First-principles data

## Co2Ni2GeSi in P4mm
DFT-HSE06 results
remark: doubtful
lowest optical phonon frequency at Γ (imaginary shown as negative): -353.8 1/cm

## Zr2PtNiSi2 in R3m
PET-OMat-S (machine-learned potential) results
lowest optical phonon frequency at Γ (imaginary shown as negative): 106.8 1/cm